At the rSCAN level, zirconium niobium vanadium nitride (ZrNbVN<sub>3</sub>) [P6<sub>3</sub>22] shows an E<sub>f</sub> of -1.29 eV per atom. According to HSE06, yttrium zirconium niobium germanide (YZrNb<sub>2</sub>Ge<sub>2</sub>) [P4mm] has an E<sub>f</sub> of -0.76 eV per atom. At the r2SCAN level, Lu<sub>4</sub>SiGe<sub>3</sub>O<sub>14</sub> [R-3m] shows an E<sub>f</sub> of -2.97 eV per atom. At the r2SCAN+D4+SOC level, potassium sodium thorium sulfide (K<sub>2</sub>Na<sub>2</sub>ThS<sub>4</sub>) [C2/m] shows an E<sub>f</sub> of -1.75 eV per atom.